Calculated properties

Rh₂ZnIn₅ (P4₂/m), (001) surface plane, 7.1 Å thick by GGA-PBEsol => E_vac − E_F 4.2 eV
HfMo₂Ga₂, (100) surface slab, ≈10-Å-thick layer with the outermost Ga substituted by Sn, indices in the ordered crystal's lattice basis by HSE => E_vac − E_F 4.4 eV
W₂Mo₈Cr (C2/m), (001) surface plane, 13.4 Å thick by GGA-PBEsol => E_vac − E_F 4.0 eV
Y2RuNi (P4/mmm), (110) surface, 9.5 Å film by r²SCAN => E_vac − E_F 3.5 eV
BaPdZnAl (R3m), (11-20) surface, 8.7 Å film by HSE => E_vac − E_F 2.6 eV
TaW₃Mo₄ (Immm), (100) surface plane, 7.9 Å thick by r²SCAN => E_vac − E_F 4.2 eV
LaNiCuGa (R3m), (11-20) surface plane, 6.3 Å thick by r²SCAN => E_vac − E_F 3.5 eV
HfZr5Ru4 (P4/mmm), (110) surface, 6.9 Å film by r2SCAN+SOC => E_vac − E_F 4.2 eV
Mg₂Pd (I4/mcm), (100) surface plane, 9.5 Å thick by GGA-PBEsol => E_vac − E_F 3.4 eV
Ba₂AuSe (Pmmn), (001) surface plane, 9.4 Å thick by r²SCAN => E_vac − E_F 2.2 eV
Pt2Ni3Al5 (P4/mmm), (101) surface, 8.7 Å film by r2SCAN+rVV10 => E_vac − E_F 4.3 eV
Co₄Ni (Immm), (010) surface plane, 3.5 Å thick by HSE (remark: doubtful: the cells may be in different spin or electronic states, so their differences needn't come from the stated change) => E_vac − E_F 4.2 eV
Ir₂AuZn₃ (P4/mmm), (101) surface plane, 11.6 Å thick by GGA-PBEsol => E_vac − E_F 4.5 eV
Sc₃RhNi₂Sn₃, (10-10) surface slab, thickness ≈ 13 Å, indices referred to the ordered cell by r²SCAN => E_vac − E_F 3.8 eV
ε-FeSi (P213), (001) surface, 8.8 Å film by r2SCAN+rVV10 => E_vac − E_F 4.5 eV
Ti₇Rh (Immm), (100) surface plane, 7.7 Å thick by HISS => E_vac − E_F 3.5 eV
TiF (R-3m), freestanding sheet, 1L by rVV10 => E_vac − E_F 4.4 eV
CaTcF₆ (Fm-3m), (001) surface plane, 8.3 Å thick by HISS+SOC => E_vac − E_F 6.7 eV
GdCuIn (P-62m), (10-10) surface plane, 6.4 Å thick by r²SCAN => E_vac − E_F 3.2 eV
CaRu₂C₂ (I4/mmm), (100) surface plane, 7.5 Å thick by r2SCAN+SOC => E_vac − E_F 4.4 eV
In8Te2Se3S3, neutral In-on-Se antisite (site 2 of 3) in a sheet, 32-atom cell by r²SCAN (remark: doubtful) => E_vac − E_F 4.5 eV
CaNi4Si2 (I4/mcm), (101) surface, 5.1 Å film by MGGAC (remark: doubtful: the cells may differ in a second way, such as a distortion that only some of them made, so their differences needn't come from the stated change) => E_vac − E_F 3.6 eV
Co₂Pt₃Ni (P-3m1), (0001) surface plane, 19.3 Å thick by r2SCAN+rVV10 => E_vac − E_F 5.0 eV
NiCu₂ (P-3m1), (0001) surface plane, 6.1 Å thick by GGA-PBEsol => E_vac − E_F 5.0 eV
Ta₂W (P-3m1), (10-10) surface plane, 7.9 Å thick by HISS => E_vac − E_F 3.9 eV
Sc₃PtGa₅ (P-62m), (10-10) surface plane, 22.9 Å thick by HSEsol => E_vac − E_F 3.9 eV
HgSnBi₂ (R-3m), (11-20) surface plane, 8.8 Å thick by HSE => E_vac − E_F 4.3 eV
IrRh₈ (I4/mmm), (001) surface plane, 5.7 Å thick by GGA-PBEsol => E_vac − E_F 5.1 eV
IrCu, (110) surface slab, thickness ≈ 8 Å, indexed as {110} in the underlying tetragonal cell by LDA => E_vac − E_F 5.5 eV
La₃Bi₂Se (P-3m1), (10-10) surface plane, 15.7 Å thick by r²SCAN => E_vac − E_F 3.0 eV
Sr2Pd4As3 (I-4m2), (100) surface, 6.4 Å film by HSE => E_vac − E_F 3.9 eV
V2Rh3 (Immm), (010) surface, 5.4 Å film by GGA-PBEsol => E_vac − E_F 4.6 eV